{"formula": "InGaZnO₄ in a low-density amorphous state at 4.75 g/cm³", "case": "Ga atom (neighbours O at 1.85, 1.85 and 1.88 Å; H at 1.64 Å; nearest metal Ga at 3.03 Å; 1.64 Å from the defect) at an O vacancy holding two H (charge +2; as one H on metal and a hydroxyl; the missing O was bonded to 1 In, 1 Ga and 1 Zn; nearest metals Ga at 1.8 Å, In at 2.1 Å, Zn at 2.6 Å, Ga at 3.1 Å and Zn at 3.8 Å)", "xc": "DFT (r2SCAN)", "remark": "not checked against measurements; a learned potential made the glass; without the cell's charged background, about 0.2 eV higher per unit of positive charge; with the core hole its sign may differ", "initial-state Ga 1s core-level binding energy shift relative to the Ga average in the defect-free film [eV]": 1.11, "change in the atom's initial-state Ga 1s binding energy on introducing the defect [eV]": 1.01}
{"formula": "N at the Σ7 symmetric tilt GB with (321) boundary plane and [-111] rotation axis in fcc Ir", "case": "0.83 nm² per solute atom", "xc": "DFT (PBEsol)", "remark": "the same calculation in r2SCAN missed its lab check", "ΔE_seg for the lowest-energy segregation site, bulk Ir interstitial reference (negative = attractive) [eV]": -1.25}
{"formula": "gaseous BiCl2(NiPr2)", "xc": "PBE0-D3(BJ)", "magnitude of the dipole moment [D]": 4.41, "HOMO energy level [eV]": -6.51, "calculated HOMO–LUMO gap [eV]": 4.81, "zero-point vibrational correction [kJ mol⁻¹]": 515.6, "S°(298 K) [J/(mol K)]": 517, "wavenumber of the strongest IR-active mode in the harmonic approximation [cm⁻¹]": 3105}
{"formula": "wurtzite gallium(III) nitride", "sg": "P6₃mc, hexagonal", "case": "Ga_N, charge -1, spin 1/2, about Cs symmetry, nucleus: Ga with 4 N at 1.91 to 1.95 Å, 4.94 Å from the atom with the most spin, mean of 2 alike", "xc": "r2SCAN on HSE06 geometries", "CQ(⁶⁹Ga) [MHz]": 6.01, "spin density integrated over the atom's Voronoi cell [electrons]": 0.006}
{"formula": "amorphous AlF3", "case": "reaction Al* + F* + C2H6(g) → Al(C2H5)* + HF(g) at a top Al atom (originally bonded to 5 F), 1.39 nm² cell", "xc": "ωB97M-V//r2SCAN+rVV10", "remark": "not checked against measurements; one site of one small amorphous model", "energy of reaction for ligand uptake [eV]": 1.91}
{"formula": "near-interfacial V_O in an amorphous HfO₂/In₂O₃ bilayer, both layers amorphous", "case": "6.5 Å into the amorphous In2O3 from interface 1, total charge +2, reaction: H in the O vacancy + H on a nearby anion → the vacancy + H2", "xc": "hybrid DFT (HSE06)", "remark": "one path at one site in one model; may include a change elsewhere in the stack; the products have a lower arrangement; not checked against measurements", "reverse energy barrier [eV]": 0.59}
{"formula": "a-HfO₂-coated WS₂ monolayer", "case": "O atom (bonded to 4 Hf at 2.06 to 2.30 Å; 5.9 Å into the amorphous HfO2 from the interface) in a stack", "xc": "PBEsol ΔSCF on HSE06+D3(BJ) geometries", "remark": "atoms' shifts narrowly missed their lab check; one small model of the interface", "ΔBE(O 1s) vs. the amorphous HfO₂ interior mean [eV]": 0.31, "O 1s BE shift due to initial-state effects, relative to the average BE inside the a-HfO₂ layer [eV]": 0.24, "core-hole screening contribution to the O 1s shift with respect to the average line in the interior of the amorphous HfO₂ [eV]": 0.07}
{"formula": "interstitial O in amorphous In-Ga-Zn oxide (In:Ga:Zn = 3:2:1)", "case": "at a site where it rests at charge 0 as a peroxide ion, with O bonded to In at 2.13 Å, In at 2.27 Å, and O bonded to In at 2.23 Å, In at 2.25 Å, In at 2.34 Å", "xc": "hybrid DFT (HSE06)", "remark": "a learned potential made the glass; not checked against measurements, and a related check on crystals missed; a single hole may be bound too weakly; one site in one model", "effective U parameter (correlation energy) [eV]": -0.67}